{"formula": "potassium rubidium hydride KRbH2", "sg": "No. 123", "xc": "HSE06 hybrid DFT", "calculated energy gap [eV]": 3.50}
{"formula": "In4P3As", "sg": "No. 6", "xc": "DFT-LDA", "remark": "doubtful: it includes the strain energy of another functional's geometry", "ΔE_f [eV atom⁻¹]": -0.19}